Computed values

Ba3P4 (barium phosphide) (space group Fdd2, orthorhombic), (010) facet, t_film = 13.8 Å
functional: r²SCAN
E_vac − E_VBM: 2.8 eV

BaLiTeF (space group P4/nmm, tetragonal), (100) facet, t_film = 4.5 Å
functional: PBE0@PBE
E_vac − E_VBM: 5.7 eV

Mg5SSe3Te (space group Imm2, orthorhombic), (100) facet, t_film = 4.3 Å
functional: AM05
E_vac − E_VBM: 5.6 eV

Al2PAs (space group Cm, monoclinic), (010) facet, t_film = 11.9 Å
functional: PBE
E_vac − E_VBM: 5.5 eV

SnGeSe2 (space group Pmc2_1, orthorhombic), two-dimensional crystal, N = 2 layers
functional: PBE
remark: doubtful
E_vac − E_VBM: 4.9 eV

Pb3Se2Te (space group I4/mmm, tetragonal), (110) facet, t_film = 9.3 Å
functional: PBE0@PBE
E_vac − E_VBM: 4.9 eV

SnGeSTe (space group R3m, rhombohedral), (11-20) facet, t_film = 6.2 Å
functional: PBE
E_vac − E_VBM: 4.4 eV

SnSiGe2 (space group R3m, rhombohedral), (11-20) facet, d_slab = 8.2 Å, hydrogen termination
functional: PBEsol
E_vac − E_VBM: 4.5 eV

Pt2TeSSe2, two-dimensional crystal
functional: RPBE
remark: doubtful
E_vac − E_VBM: 5.1 eV

GeBiSbTeSe3, two-dimensional crystal
functional: PBEsol
remark: doubtful
E_vac − E_VBM: 5.7 eV

Si2CGe (space group P3m1, trigonal), (11-20) facet, t_film = 8.6 Å
functional: PBEsol
E_vac − E_VBM: 4.6 eV

GaAlNAs (space group P3m1, trigonal), (11-20) facet, t_film = 5.3 Å
functional: LDA
E_vac − E_VBM: 5.1 eV